Simulation summary

formula	space group	theory	result
LuPt intermetallic	Cmcm	DFT (PBE)	average volume per atom 21.2 Å³/atom
cesium thorium arsenide (CsTh3As4)	R-3m	DFT (PBE)	formation energy -1.16 eV/atom